Simulation summary

compound & symmetry & method & calculated E$_{g}$ [eV] \\
\hline
Co$_{4}$P$_{4}$SeS$_{3}$ & R3 & DFT-HSE06 & 1.9 \\